Simulation summary

| Formula | System | Theory | Remark | Result |
|---|---|---|---|---|
| step CH3OH* + O* → CH3O* + OH* on Ru(0001) with a preadsorbed O coverage of 11.8 nm⁻² | surface cell area 1.02 nm² | rev-vdW-DF2 | this method missed its lab check on clean surfaces' barriers | barrier height from the separately adsorbed reactants 0.52 eV; activation energy of the reverse reaction from the separately adsorbed products 0.51 eV; ΔETS relative to the clean surface (gas-phase reference for both) 1.27 eV |
| reaction Ir(chd)* + O* → Ir(cyclo[CH2CHCHCHCHCH])* + OH* on Ir(111) | chd: 1,3-cyclohexadiene | optB88-vdW//rev-vdW-DF2 | the same calculation in rev-vdW-DF2 missed its lab check | barrier height from the separately adsorbed reactants 1.17 eV |
| reaction CHC* + O* → C2* + OH* on the Mo(111) surface | - | rev-vdW-DF2 | this method missed its lab check | barrier height from the separately adsorbed reactants 0.93 eV |
| the reaction CHCCCH2CHC* + O* → CHCCCHCHC* + OH* on Rh(211) | - | r2SCAN+rVV10//rev-vdW-DF2 | the same calculation in rev-vdW-DF2 missed its lab check; the slab's lower magnetic state isn't used | barrier height from the separately adsorbed reactants 1.26 eV |